{"formula": "YSc4AlN6", "sg": "No. 156", "case": "neutral vacant yttrium site (Va_Y), 48 atoms per supercell, pure elements as reference", "xc": "PBEsol", "remark": "doubtful", "defect formation energy [eV]": 8.1}
{"formula": "La2PbTiO6", "sg": "No. 146", "case": "fluorine incorporated on the oxygen sublattice (F_O) (site 1 of 2), sublattice concentration 1/24", "xc": "PBEsol", "lattice constant a [Å]": 5.914, "lattice constant c [Å]": 15.27, "mean distance from the doped site to its nearest neighbour [Å]": 2.369, "change in volume per atom [%]": 1.506}